{"formula": "COS adsorbed on the α-cristobalite SiO2 (101) surface with 2.4 OSiMe3 nm⁻² and 2.4 OH nm⁻²", "case": "coverage 0.61 per nm², intact", "xc": "r2SCAN+rVV10", "remark": "one of several forms of this termination; at best metastable, as a reacted form is lower in r2SCAN+rVV10", "shortest nonbonded S···O distance between adsorbate S and surface O [Å]": 3.18, "largest Δr(C–O) upon adsorption [Å]": 0.002, "largest Δr(S–C) upon adsorption [Å]": 0.001}